At the WC level, PdSn4 (Ccce) shows an electronic density of states near the Fermi level (within about 0.2 eV) of 0.329 states/eV per atom. According to GGA-PBE, NaCl-type tin antimonide(001) (t_film = 9.3 Å) (remark: doubtful) has an electronic density of states near the Fermi level (within about 0.2 eV) of 0.659 states/eV per atom. At the DFT-LDA level, D023 zirconium trialuminide(100) (t_film = 4.0 Å) shows an electronic density of states near the Fermi level (within about 0.2 eV) of 0.655 states/eV per atom. According to GGA-PBEsol, a (001)-oriented slab of chromium dioxide (~7 Å thick, outermost O replaced by S) has an electronic density of states near the Fermi level (within about 0.2 eV) of 0.334 states/eV per atom, a spin polarization ratio near the Fermi energy of 95.92 % and a maximum local spin moment of 2.618 Bohr magnetons. According to GGA-PBE, WMoGe₂Si₂(010) (Cm) (t_film = 4.9 Å) has an electronic density of states near the Fermi level (within about 0.2 eV) of 0.678 states/eV per atom. According to GGA-PBE, the (100) surface of TaVN (P4/nmm) (4.6 Å film) has an electronic density of states near the Fermi level (within about 0.2 eV) of 0.821 states/eV per atom. At the GGA-PBE level, NaLaGa₈(010) (C2/m) (t_film = 8.9 Å) shows an electronic density of states near the Fermi level (within about 0.2 eV) of 0.393 states/eV per atom. According to GGA-PBEsol, a (10-10) film of TiCrSb2 (about 14 Å thick) has an electronic density of states near the Fermi level (within about 0.2 eV) of 0.577 states/eV per atom, a spin polarization ratio near the Fermi energy of 2.84 % and a maximum local spin moment of 2.795 Bohr magnetons. At the PBEsol+U level, the (11-20) surface of Ti2CO (R-3m) (9.0 Å film) shows an electronic density of states near the Fermi level (within about 0.2 eV) of 0.345 states/eV per atom. According to revPBE, Ti₃Sn(111) (Pm3̄m) (t_film = 4.8 Å) has an electronic density of states near the Fermi level (within about 0.2 eV) of 2.011 states/eV per atom. At the GGA-PBE level, indium bismuthide (P4/nmm) shows an electronic density of states near the Fermi level (within about 0.2 eV) of 0.266 states/eV per atom. At the GGA-PBEsol level, the (010) surface of ZrTiSiGe (P21/m) (7.4 Å film) shows an electronic density of states near the Fermi level (within about 0.2 eV) of 0.651 states/eV per atom.